Calculated properties

[r²SCAN] PtLi2O2 in Immm: volume = 10.5 Å³ per atom
[r²SCAN] CoLaCaO4 in C2/m: volume = 12.1 Å³ per atom
[r²SCAN] vanadium monoxide (VO) in C2/m: density = 5.71 g/cm³, cohesive energy = 5.97 eV/atom [experiment: VO (Fm-3m): cohesive energy 1195 kJ/mol (heats of formation); VO (rock-salt, Fm-3m): density 5.758 g/cm³ (287 K)]
[r²SCAN] Ba5PdPb4 in P-1: density = 6.76 g/cm³, energy above competing phases = 49 meV/atom, cohesive energy = 3.27 eV/atom, states at Fermi level = 0.33 per eV per atom
[PBEsol] Nb2Ni9Zn in P-3m1: energy of formation = -0.27 eV per atom
[PBEsol against the same mixture] Ni2LaSbO6 in P63/m, compare: mixture: energy in PBEsol above the mixture of its competing phases = 12 meV per atom
[PBE] RbMn2S2 in I4/mmm: density = 4.10 g/cm³, energy above competing phases = 87 meV/atom, cohesive energy = 3.70 eV/atom
[r2SCANh] lutetium oxyhydroxide (LuO(OH)) in Pnma: energy above competing phases = -18 meV/atom
[r2SCAN+U] Mn3B2F12 in C2: energy of formation = -3.00 eV per atom
[r²SCAN] BaHf(PO4)2 in P-3m1: energy of formation = -3.10 eV per atom
[r²SCAN] ZrSb in P63/mmc, no spin: energy of formation = -0.80 eV per atom
[r2SCAN+D3] HgCuSCl in Pmma: density = 6.22 g/cm³, energy above competing phases = 17 meV/atom [experiment: HgCuSCl (orthorhombic): density 6.16 g/cm³ (295 K, calculated from X-ray cell)]